First-principles data

| formula | symmetry | theory | K$_{0}$ [GPa] | measured |
|---|---|---|---|---|
| Y3FeO6 | Cmc21 | r2SCAN+U | 148 | - |
| tetragonal BaFe$_{2}$S$_{4}$ | P4/nbm | DFT-r2SCAN | 35 | - |
| orthorhombic BaCuO$_{2}$ | Pnma | r2SCAN+U | 80 | BaCuO2 (Im-3m): bulk modulus = 114 GPa |
| trigonal Li$_{2}$NbN$_{2}$F | P-3m1 | DFT-r2SCAN | 120 | - |
| tetragonal ordered Ta$_{0.5}$Nb$_{0.5}$Os$_{4}$ | P4/m | DFT-r2SCAN | 349 | - |
| Zr3Ta2N4 | P63/mmc | DFT-PBEsol | 276 | - |
| Zr2BiS | R-3m | DFT-r2SCAN | 106 | - |
| ordered Sr₀.₅Ca₀.₅NdCo₂ | Pm | DFT-r2SCAN | 37 | - |
| hexagonal SiP$_{2}$O$_{7}$ | P6$_{3}$/m | DFT-r2SCAN | 95 | - |
| tetragonal Nd$_{4}$Ru$_{2}$O$_{9}$ | P-4 | DFT-r2SCAN | 128 | - |
| rhombohedral ordered Zr$_{0.75}$Ti$_{0.25}$N | R-3m | DFT-r2SCAN | 266 | - |
| cubic NiBe | P2$_{1}$3 | DFT-r2SCAN | 185 | - |
| tetragonal FeTe | I-4m2 | DFT-r2SCAN | 45 | - |
| tetragonal Cu$_{2}$Mn$_{2}$WTe$_{6}$ | P-42$_{1}$m | r2SCAN+rVV10 | 23 | - |
| FeV2O4 | Fd-3m | r2SCAN+U+rVV10 | 188 | - |
| triclinic Cu$_{3}$H$_{2}$Si$_{4}$CO$_{14}$ | P-1 | r2SCAN+U+rVV10 | 54 | - |